Calculated properties

Calculations on antiperovskite Cr3PtN with MS-B86bl (remark: not the ground state; doubtful) yield a volume of 11.0 Å³/atom.